First-principles data

- Ag6InGa8 [R-3], neutral missing gallium atom (v_Ga) (9-fold site), supercell size: 30 atoms: vdW-DF-cx density of states within about 0.4 eV of the Fermi level 0.311 states/eV per atom